Computed values

formula  case  theory  remark  Eckart κ(T) for the highest transition state at T = 100 °C  Eckart κ(T) for the highest transition state at T = 200 °C  Eckart κ(T) for the highest transition state at T = 300 °C  Eckart κ(T) for the highest transition state at T = 400 °C
the gas-phase addition Ta((CH3)3CN)(N(CH3)2)3 + NH3 → Ta((CH3)3CNH)(N(CH3)2)3(NH2)  -  ωB97M-V//ωB97X-D3(BJ)  -  7.2  3.1  2.1  1.7
gas-phase ligand exchange Ru(Me-amd)2(CO)2 + AlH3 → RuH(Me-amd)(CO)2 + AlH2(Me-amd)  Me-amd: N,N'-dimethylacetamidinate  ωB97M-V//ωB97X-D3(BJ)  -  1  1  1  1
gas-phase reaction Hf(N(CH3)2)3Cp + HOSiH2OSiH2OH → Hf(OSiH2OSiH2OH)(N(CH3)2)2Cp + HN(CH3)2  second reactant: a molecular model of a pair of neighbouring silanols; surface modeled: silica  ωB97M-V//ωB97X-D3(BJ)  -  1  1  1  1
Pt(CH$_{2}$CHCH$_{2}$)$_{2}$ + NH$_{3}$ → PtH(CH$_{2}$CHCH$_{2}$)$_{2}$(NH$_{2}$) (gas phase, oxidative addition)  -  ωB97M-V//ωB97X-D3(BJ)  -  1.4  1.2  1.1  1.1
gas-phase reaction between MoO$_{2}$F$_{2}$ and CH$_{3}$ yielding MoO$_{2}$F and CH$_{3}$F by abstraction  -  ωB97M-V//ωB97X-D3(BJ)  -  2  1.5  1.3  1.2
formation of Mo(SiH$_{2}$ClO)ClF$_{4}$ from MoOF$_{4}$ and SiH$_{2}$Cl$_{2}$ via gas-phase addition  -  ωB97M-V//ωB97X-D3(BJ)  -  1  1  1  1
protolytic elimination of HF from RuOF$_{4}$ + HCl to form RuOClF$_{3}$ in the gas phase  -  ωB97M-V//ωB97X-D3(BJ)  -  1.2  1.1  1.1  1.1
metathesis reaction TiI₄ + SiH₂Cl₂ → TiClI₃ + SiH₂ClI in the gas phase  -  ωB97M-V//ωB97X-D3(BJ)  -  1  1  1  1
gas-phase protolysis Ir(MeCp)(chd) + HCl → Ir(chd)Cl + MeCpH  MeCpH: 1-methylcyclopentadiene, chd: 1,3-cyclohexadiene  ωB97M-V//ωB97X-D3(BJ)  -  1  1  1  1
gas-phase reaction Ni(dmap)2 + H → Ni(CH$_{3}$N(CH$_{3}$)CHCH(CH$_{3}$)O)(dmap) + H$_{2}$  dmap: 1-dimethylamino-2-propoxide  ωB97M-V//ωB97X-D3(BJ)  spin-contaminated  3.2  2  1.6  1.4
the gas-phase reaction MoH2Cp2 + Si(NH2)4 → MoH2(NHSi(NH2)3)Cp + CpH  second reactant: a molecular model of an amino group; surface modeled: silicon nitride  ωB97M-V//ωB97X-D3(BJ)  another of the model's groups binds in the highest saddle, which may lie too low  2.6  1.8  1.5  1.3
the gas-phase ligand exchange MoO2Br2 + SiH2Cl2 → MoH(O)2Br + SiHBrCl2  -  ωB97M-V//ωB97X-D3(BJ)  -  1  1  1  1
gas-phase oxidative addition Mo(CH2CHCH2)Cp(CO) + NH3 → MoH(CH2CHCH2)(NH2)Cp(CO)  -  ωB97M-V//ωB97X-D3(BJ)  -  2.4  1.7  1.4  1.3
gas-phase reaction Si(CH3)2(N(CH3)2)2 + Si(OH)(OSiH3)3 → Si(CH3)2(N(CH3)2)(OSi(OSiH3)3) + HN(CH3)2  second reactant: a molecular model of a lone silanol; surface modeled: silica  ωB97M-V//ωB97X-D3(BJ)  -  1  1  1  1
Rh(CH$_{2}$CHCH$_{2}$)(CO)$_{2}$ + HI → RhH(CH$_{2}$CHCH$_{2}$)I(CO)$_{2}$ (gas phase, oxidative addition)  -  ωB97M-V//ωB97X-D3(BJ)  -  1  1  1  1
gas-phase reaction Hf(CH3O)3Cp + HOSiH2OSiH2OH → Hf(OSiH2OSiH2OH)(CH3O)2Cp + CH3OH  second reactant: a molecular model of a pair of neighbouring silanols; surface modeled: silica  ωB97M-V//ωB97X-D3(BJ)  -  1  1  1  1
the gas-phase reaction MoCl5 + Si(OOH)(OSiH3)3 → Mo(OOSi(OSiH3)3)Cl4 + HCl  second reactant: a molecular model of a hydroperoxide; surface modeled: silica  ωB97M-V//ωB97X-D3(BJ)  another of the model's groups binds in the highest saddle, which may lie too low  1.4  1.2  1.2  1.1
gas-phase reaction between IrH(CO)$_{4}$ and OH yielding Ir(CO)$_{4}$ and H$_{2}$O by abstraction  -  ωB97M-V//ωB97X-D3(BJ)  -  1  1  1  1
gas-phase ligand-exchange reaction ZnCl$_{2}$ + SiH$_{2}$Cl$_{2}$ → ZnHCl + SiHCl$_{3}$  -  ωB97M-V//ωB97X-D3(BJ)  -  1  1  1  1
gas-phase reaction of TiI₄ with Al(N(CH₃)₂)3 giving Ti(N(CH₃)₂)I3 and Al(N(CH₃)₂)2I by ligand exchange  -  ωB97M-V//ωB97X-D3(BJ)  -  1  1  1  1
gas-phase reaction Si(CH3)3(N(CH3)2) + cyclo[NHSiH2NHSiH2] → Si(CH3)3(NHSiH2NHSiH2N(CH3)2)  second reactant: a molecular model of a silazane ring of two Si; surface modeled: silicon nitride  ωB97M-V//ωB97X-D3(BJ)  -  1  1  1  1
the gas-phase reaction HfCpCl3 + Si(NH2)4 → Hf(NHSi(NH2)3)CpCl2 + HCl  second reactant: a molecular model of an amino group; surface modeled: silicon nitride  ωB97M-V//ωB97X-D3(BJ)  another of the model's groups binds in the highest saddle, which may lie too low  1  1  1  1
the gas-phase reaction Ru(EtCp)2 + SiH(NH2)3 → RuH(EtCp) + Si(NH2)3(cyclo[C(CH2CH3)CHCHCHCH])  second reactant: a molecular model of a hydride on nitride; surface modeled: silicon nitride  ωB97M-V//ωB97X-D3(BJ)  another of the model's groups binds in the highest saddle, which may lie too low  1  1  1  1
protolytic elimination of HCl from MoOCl$_{4}$ + CH$_{3}$OH to form MoO(CH$_{3}$O)Cl$_{3}$ in the gas phase  -  ωB97M-V//ωB97X-D3(BJ)  -  1.4  1.2  1.2  1.1